| Formula | Space group | Case | Functional | Result |
|---|---|---|---|---|
| Cd4GaSbTe4 | R3m | - | r2SCAN+D3 | mean atomic volume 33 Å3/atom |
| monoclinic bismuth antimonide Bi11Sb | Cm, no. 8 | - | HSE | computed bandgap 0.0 eV |
| monoclinic AgP2RhSe6 | P2/c, no. 13 | - | GW (G0W0@r2SCAN) | computed bandgap 1.9 eV |
| orthorhombic intermetallic LaIn2 | Imma, no. 74 | nonmagnetic calculation | r²SCAN | computed bandgap 0.0 eV |